Calculated properties

Q: What does r²SCAN give for rhombohedral Hf$_2$Cr$_3$Al (R-3m, No. 166)?
A: The avg. Bader charge (Hf) is 1.04 e, the avg. Bader charge (Cr) is -0.61 e and the avg. Bader charge (Al) is -0.25 e.

Q: What does r²SCAN give for orthorhombic Mg$_3$InGa$_7$ (Cmcm, No. 63)?
A: The reflectance at 450 nm is 78 %, the reflectance at 550 nm is 74 %, the reflectance at 633 nm is 74 % and the reflectance at 650 nm is 74 %.